Simulation summary

Crystal & Symmetry & Case & Theory & Remark & Result \\
\hline
monoclinic zirconia & P2$_{1}$/c, #14 & $\mathrm{Cl_{O}}$-$\mathrm{La_{Zr}}$ complex, charge -1, spin 1/2, on the O site with 3 Zr at a mean 2.09 Å, about C1 symmetry, nucleus: La with 6 O at 2.24 to 2.47 Å and 1 Cl at 2.78 Å, part of the defect, 3.66 Å from the atom with the most spin & PBEsol on HSE06 geometries & - & ∫(ρ↑ − ρ↓) dV over the atom's Voronoi cell 0.003 electrons \\
substitutional carbon (C_O) with additional hydrogen near the a-HfO$_{2}$/a-In$_{2}$O$_{3}$ heterointerface & - & z = 6.4 Å into amorphous In$_{2}$O$_{3}$, with z = 0 at interface 1 & TASK & one site in one model; shallow levels aren't counted; includes a wider rearrangement of the stack & stable charge q between the valence and conduction band edges of a-In$_{2}$O$_{3}$ 7 e \\